Q: What does rev-vdW-DF2 give for the reaction CH4* → CH3* + H* on Ru(0001) precovered with 5.9 I per nm² (1.02 nm² cell)?
A: The C-H distance in the transition state (breaking bond) is 1.58 Å, the magnitude of the transition state's imaginary frequency (rigid slab) is 918 cm-1, the net Bader charge on the adsorbate in the transition state is -0.18 e and the zero-point correction to the forward barrier is -0.12 eV.